First-principles data

compound	system	theory	remark	maximum Gibbs energy rise from the reactants or any minimum to a later transition state at 25 °C [kJ mol⁻¹]	log₁₀(k_TST/s⁻¹) per bond (25 °C, [etchant] = 1 M)
Si–N bond cleavage by aqueous OH⁻ in the silicon nitride cluster model SiF3-NHSiH3	1 explicit waters beyond the reactants, c(etchant) = 1 mol/L, associative	PBE0-D3(BJ)/SMD//B3LYP-D4	this method missed its lab check; with so few waters the barrier may be far off; ωB97M-V's Si-N barriers are far below those from measured etch rates	63.4	1.7
Si–N bond scission in aqueous Si(CH3)(NH2)2-NHSiH3, a molecular model of SiCN, by H2O with the aid of NH3	explicit solvation by 3 further H2O, 1 mol dm⁻³ etchant, by an associative mechanism	ωB97M-V/C-PCM//B3LYP-D4	this method missed its lab check; ωB97M-V's Si-N barriers are far below those from measured etch rates	86.0	-2.3